First-principles data

monoclinic Bi3SbTe6 in Pm, monoclinic, -1.2% [100] uniaxial strain | rev-vdW-DF2 | strain energy E_s 0.717 meV/atom | uniaxial tensile stress (negative in compression) -0.549 GPa
orthorhombic Ni3Cu3Sn2 in Amm2, orthorhombic, +3.6% equibiaxial strain in (001) | MACE-MPA-0 (machine-learned potential) | strain energy E_s 18.92 meV/atom | mean biaxial stress (tension positive) 5.807 GPa
MnFe5Co in Cm, +1% biaxial strain in the (100) plane | SevenNet-l3i5 (machine-learned potential) | strain energy E_s 2.472 meV/atom | mean biaxial stress (tension positive) 3.428 GPa
hexagonal WMoS2Se2 in P-6m2, hexagonal, ε = +2% along [1-100], all other strain components zero | PBE+D3(BJ) | strain energy E_s 4.827 meV/atom | uniaxial tensile stress (negative in compression) 4.081 GPa
monoclinic Si in C2/m, monoclinic, -0.8% equibiaxial strain in (001) | PET-OMat-S (machine-learned potential) | strain energy E_s 1.245 meV/atom | mean biaxial stress (tension positive) -1.198 GPa
tetragonal ScBa2NbO6 in P4/mmm, tetragonal, +1.6% biaxial strain in (001), no Poisson relaxation | DFT-r2SCAN | strain energy E_s 7.942 meV/atom | mean biaxial stress (tension positive) 5.833 GPa
rhombohedral ZnTiCO in R3m, rhombohedral, +0.5% equibiaxial strain in (10-10) | DFT-PBE | strain energy E_s 0.192 meV/atom | mean biaxial stress (tension positive) 0.492 GPa
vacancy-ordered double perovskite Cs2SnI6, -1% [111] uniaxial strain | PET-OMat-S (machine-learned potential) | strain energy E_s 0.156 meV/atom | uniaxial tensile stress (negative in compression) -0.108 GPa
hexagonal MoSSe in P-6m2, hexagonal, -2.4% equibiaxial strain in (0001) | PBE+D3(BJ) | strain energy E_s 18.01 meV/atom | mean biaxial stress (tension positive) -6.609 GPa
tetragonal Sr2ZrTiO6 in I4/m, tetragonal, -1% [001] uniaxial strain | rigid-ion Morse (force field) | strain energy E_s 0.922 meV/atom | uniaxial tensile stress (negative in compression) -2.292 GPa
cubic AlN in Fm-3m, cubic, -1.6% equibiaxial strain in (111) | DFT-r2SCAN | strain energy E_s 10.86 meV/atom | mean biaxial stress (tension positive) -13.30 GPa
orthorhombic InGaPSb in Pmm2, orthorhombic, -0.8% equibiaxial strain in (010) | PET-MAD-S 1.6 (machine-learned potential) | strain energy E_s 1.216 meV/atom | mean biaxial stress (tension positive) -0.898 GPa
trigonal Sn5SiGe6 in P31m, trigonal, [1-100]–[11-20] shear strain: +3% | PET-OMAD-S (machine-learned potential) | strain energy E_s 1.947 meV/atom | stress in shear 0.769 GPa
orthorhombic KSbO3 in Pnma, orthorhombic, +2.4% equibiaxial strain in (100) | DFT-PBEsol | strain energy E_s 13.21 meV/atom | mean biaxial stress (tension positive) 6.889 GPa
hcp Zn, +2.25% equibiaxial strain in (11-20) | DFT (LDA) (remark: doubtful) | strain energy E_s 8.402 meV/atom
KMgSb in P4/nmm, -4.5% biaxial strain in the (001) plane, other dimensions held | rSCAN | strain energy E_s 29.90 meV/atom | mean biaxial stress (tension positive) -3.655 GPa